Within ωB97M-V//ωB97X-D3(BJ), the gas-phase dissociative ionization e⁻ + TiF2(NMe2)2 → TiF2(NMe2) + NMe2⁺ + 2 e⁻ (remark: not checked against measurements; a ground state's spin is unsure; the ion is taken intact, though it has a lower isomer) is found to have a thermochemical threshold energy at 0 K of 11.83 eV.
Within GGA-PBEsol, rock-salt MgO with 2 Be for Mg in 16 formula units (one quasi-random cell, (001) film clamped to the lattice of TiN, space group P1, pseudocubic axes a ≤ b, single domain at 0 K and fixed strain) (remark: the same calculation in r2SCAN+rVV10 missed its lab check; r2SCAN+rVV10 misses the rise in permittivity seen in real (Be,Mg)O films) is found to have a mean static permittivity of 10.4, a static permittivity normal to the film of 9.82, a static permittivity along a of 10.3, a static permittivity along b of 11.1 and a static permittivity along c of 9.83.
Within PBEsol on rescaled r2SCAN geometries, decohesion at a (0001) layer of sulfur atoms substituting for ruthenium in Ru (P6$_3$/mmc) (S coverage 3.95 atoms nm⁻² or 1 per 4 primitive 1×1 cells, no net cell charge, cleavage through a 2.13 Å interlayer gap) (remark: the same calculation in r2SCAN missed its lab check) is found to have a change in the relaxed work of separation per S atom (its segregation energy from the crystal to the new surface, negative if it embrittles) of -2.31 eV and a relative change in the relaxed work of separation (from the pure crystal's) of -24.1 %.
The etch step (*O)2(*SiH)SiH + HCl(g) → (*O)(*SiH)SiHCl + *OH (HCl breaking the Si-O back bond; O inserted in two of its back bonds) on Si(100)-(2×1), with one H on each dimer atom (1.18 nm² cell) was studied in RPBE//r2SCAN+rVV10 (remark: not checked against measurements), where its adsorption energy before reaction (negative if bound) equals 0.07 eV and its reaction energy (from the separated reactants to the product) equals 0.19 eV.
Within r²SCAN, $\mathrm{H_{i}}$ in zinc blende SiGe (F-43m) (atomically ordered alloy, global-minimum geometry for each charge state q) (remark: not checked against measurements) is found to have a relaxation volume (charge -1, Fermi level at the valence band top) of 1.6 Å³, a relaxation volume (charge -1, Fermi level at the conduction band bottom) of 4.4 Å³, a slope of the formation energy with tensile biaxial strain in the (001) plane (charge -1, Fermi level at the valence band top) of -11 meV/%, a slope of the formation energy with tensile strain under uniaxial stress along [110] (charge -1, Fermi level at the valence band top, minimum over orientations) of -12 meV/% and a slope of the formation energy with tensile strain under uniaxial stress along [110] (charge -1, Fermi level at the valence band top, maximum over orientations) of 1 meV/%.
the gas-phase dissociation GeH3(NHtBu) → GeH3 + NHtBu was studied in ωB97M-V//ωB97X-D3(BJ) (remark: not checked against measurements), where its bond dissociation energy at 0 K equals 3.28 eV.
Within ωB97X-D3(BJ), the reactant complex of the gas-phase reaction Hf(N(CH3)2)3Cp + HOSiH2OSiH2OH → Hf(OSiH2OSiH2OH)(N(CH3)2)3 + CpH (singlet; second reactant: a molecular model of a pair of neighbouring silanols; surface modeled: silica) is found to have an entropy at 298 K and 1 bar relative to the separated reactants of -245.4 J/(mol K), a N-Si distance (additional bond between the two reactants) of 1.97 Å, a N-Si Mayer bond order (additional bond between the two reactants) of 0.59 and a total Hirshfeld charge on the first reactant's atoms of 0.14 e.
Within vdW-DF2, acetone adsorbed on bare NiSi(010), in the setting Pnma, whose b is the shortest axis (coverage 0.89 per nm², intact) (remark: not checked against measurements; the thin slab distorts; the surface is metastable, as it has a lower form) is found to have an adsorption energy (negative if bound) of -1.55 eV.
The reaction O-H* + GaEt3 → O-GaEt2* + C2H6 (first ligand exchange) on hydroxylated monoclinic HfO$_2$(-111) with 2.3 terminal and 2.3 bridging OH/nm² (1.31 nm² supercell) was studied in ωB97M-V//r2SCAN+rVV10 (remark: r2SCAN+rVV10 missed its lab check on barriers; a higher saddle may lie on the way; other bonds change too), where its activation barrier (from the adsorbed state) equals 0.93 eV, its transition-state energy (relative to the separated reactants) equals -0.70 eV and its reverse barrier (from the adsorbed products) equals 1.05 eV.
the reaction 3 RhCp(CO)2(g) + 8 SiH2I2(g) → Rh3Si4(s) + 3 CpH(g) + 4 SiI4(g) + 6 CO(g) + 13/2 H2(g) was studied in ωB97M(2) with measured sublimation enthalpies and rev-vdW-DF2's formation energy of the solid (remark: the same calculation in ωB97M-V missed its lab check), where its reaction enthalpy at 298 K equals -2.45 eV.
Within PBE0-D3(BJ)//ωB97X-D3(BJ), the gas-phase dissociative electron attachment e⁻ + VO2(OH) → VO2⁻ + OH (remark: not checked against measurements) is found to have a thermochemical threshold energy at 0 K of 2.46 eV.
The reaction Ru(dmbd)(CO)3 → Ru(dmbd)(CO)2* + CO (Ru(dmbd)(CO)3 = tricarbonyl(2,3-dimethylbutadiene)ruthenium) on amorphous Si3N4 with 4.3 NH2 and 4.3 NH per nm² (1.16 nm² cell, gas at 10 Pa) was studied in transition-state theory on ωB97M-V//r2SCAN+rVV10 (remark: r2SCAN+rVV10 missed its lab check on sticking probabilities; its edge-sharing tetrahedra may be unusually reactive; one patch of a glass that a learned potential made; the slab has a lower form), where its Arrhenius activation energy of the reaction from the adsorbed state (250 °C) equals 2.05 eV, its log10 of the rate constant of the reaction from the adsorbed state in s⁻¹ (250 °C) equals -6.1, its log10 of the reverse rate constant in s⁻¹ (250 °C) equals -0.9 and its log10 of the reaction probability per collision (250 °C) equals -17.0.
A freestanding [100]-oriented nanowire, 1.27 nm in diameter, of AlCo (Pm-3m) (periodic Al$_{16}$Co$_{16}$ cell of 32 atoms, current parallel to the wire, at 300 K) was studied in r2SCAN on rescaled PBEsol geometries (remark: not checked against measurements; another spin state competes), where its ballistic conductance equals 10.2 G₀, its ballistic conductance per cross-sectional area equals 0.619 ×10¹⁵ S/m², its ratio to the bulk's ballistic conductance per area equals 1.49, its ratio to the bulk's conductivity (at the same constant relaxation time) equals 1.36 and its share of the ballistic conductance in the majority spin channel equals 62 %.
a vacant oxygen site near the boundary between amorphous Al$_2$O$_3$ and the (-201) face of β-phase Ga$_2$O$_3$ (3.1 Å into the amorphous Al2O3 from interface 1, total charge 0, reaction: the O vacancy + H2 → 2 H on its cations) was studied in r²SCAN (remark: one path at one site in one model; not checked against measurements), where its energy of the final state relative to the neutral site alone and H2 in the gas equals -0.84 eV.
Within ωB97M-V/C-PCM//B3LYP-D4, the aqueous cleavage of the Si-O bond of Si(OH)3-OSi(OH)3 (a cluster model of SiO2) by water (helped by ethylenediamine) (3 further explicit waters, etchant at 1 mol/L, associative path) (remark: this method missed its lab check) is found to have a Gibbs energy barrier at 25 °C (largest rise from the reactants or any minimum reached first) of 43.4 kJ/mol and a log10 of the Eyring rate per bond in s⁻¹ (25 °C, 1 mol/L of etchant) of 5.2.
Within HSE06 on r2SCAN geometries, a Zn atom (neighbours O at 1.90, 1.94, 2.02 and 2.15 Å; nearest metal Ga at 3.05 Å; 6.2 Å from the defect) at an O vacancy holding one H (charge 0; as H on metal; the missing O was bonded to 1 Ga and 3 Zn; nearest metals Zn at 1.7 Å, Zn at 2.0 Å, Ga at 2.2 Å, Zn at 2.3 Å and Ga at 3.3 Å) in a-GaZnO (Ga:Zn = 1:1) (remark: a learned potential made the glass; this form is never the stable one in HSE06) is found to have a net s spin on the atom (in its PAW sphere) of 0.004 electrons, a net p spin on the atom (in its PAW sphere) of 0.003 electrons and a net d spin on the atom (in its PAW sphere) of 0.001 electrons.